First-principles data

We ran HISS on P on N's site next to a vacancy of Ga in wurtzite GaN in P63mc (net spin 1 μB at charge -2 and 0 μB at charge -3) (remark: the same atoms are lower as another defect; such values missed their lab check) and found that its Franck–Condon shift dFC in charge state -2, from the geometry of charge state -3 is 0.55 eV, its SHR in charge state -2, from the geometry of charge state -3 is 14, its effective mode energy in charge state -2, one-dimensional -2/-3 configuration coordinate is 32 meV, its Franck–Condon shift dFC in charge state -3, from the geometry of charge state -2 is 0.57 eV, its SHR in charge state -3, from the geometry of charge state -2 is 15 and its effective mode energy in charge state -3, one-dimensional -2/-3 configuration coordinate is 32 meV.
When substitutional Sb on the Y site (Sb_Y) in cubic O₃Y₂ (on the Y site with 6 O neighbours at a mean 2.28 Å, net spin 0 μB at charge 0 and 1 μB at charge -1, in a metastable form at charge -1) is calculated with DD-r²SCAN (remark: one charge is never the lowest (negative U); such values missed their lab check), the Franck–Condon shift dFC in charge state 0, from the geometry of charge state -1 is 2.07 eV, the SHR in charge state 0, from the geometry of charge state -1 is 86, the effective mode energy in charge state 0, one-dimensional 0/-1 configuration coordinate is 22 meV and the effective mode energy in charge state -1, one-dimensional 0/-1 configuration coordinate is 21 meV.
We ran DD-r²SCAN on the F–Hf complex (Fᵢ–Hf_Si) in low quartz (O₂Si) (net spin 0 μB at charge +1 and 1 μB at charge 0, in a metastable form at charge +1) (remark: the same atoms are lower as another defect; a lower electronic state was found; such values missed their lab check) and found that its Franck–Condon shift dFC in charge state +1, from the geometry of charge state 0 is 2.94 eV and its Franck–Condon shift dFC in charge state 0, from the geometry of charge state +1 is 5.35 eV.
When the H–C complex (Hᵢ–C_N) in beta-N₄Si₃ (on the N site with 3 Si neighbours at a mean 1.73 Å, net spin 0 μB at charge +2 and 1 μB at charge +1, in a metastable form at charge +1) is calculated with DFT-HSE06 (remark: a lower electronic state was found; one charge is never the lowest (negative U); the pair isn't bound at some charges; such values missed their lab check), the Franck–Condon shift dFC in charge state +2, from the geometry of charge state +1 is 1.41 eV and the Franck–Condon shift dFC in charge state +1, from the geometry of charge state +2 is 3.32 eV.